Task: estimate the DFT (PBEsol) result for the (101) surface of Pt4NiAu (P4/mmm) (10.7 Å film).
Answer: density of states N(E) averaged over approximately EF ± 0.2 eV 1.409 states/eV per atom, spin polarization near the Fermi level -28.59 % and max. atomic spin moment ms 0.886 μ_B

Task: estimate the DFT (PBEsol) result for the (100) surface of Au4Ag3Sn2 (C2/m) (slab thickness = 13.1 Å).
Answer: density of states N(E) averaged over approximately EF ± 0.2 eV 0.323 states/eV per atom